Computed values

hcp Ta in P63/mmc; PW91 (remark: doubtful: it includes the strain energy of another functional's geometry); energy relative to the P42/mnm structure: 269.4 meV/atom
zinc(II) oxide in #216; SevenNet-0+D3(BJ) (machine-learned potential); energy relative to the P42/mnm structure: -30.28 meV/atom
wurtzite magnesia; GGA-PBEsol; energy relative to the P42/mnm structure: -26.42 meV/atom